the Ga vacancy near the interface between Al2O3 and Ga-terminated GaAs(001) (3.2 Å into the GaAs from interface 1, the upper cation-terminated (001) face of GaAs against Al2O3, at a site bonded to 4 As) was studied in HISS (remark: one site in one model; a metastable level in HSE06; includes a wider rearrangement of the stack; not converged with the cell's size; the same calculation in HSE06 missed its lab check), where its trap energy ET − EV for the 0/-1 transition, with respect to the GaAs valence band equals 1.14 eV and its trap energy ET − EV for the -1/-2 transition, with respect to the GaAs valence band equals 1.26 eV.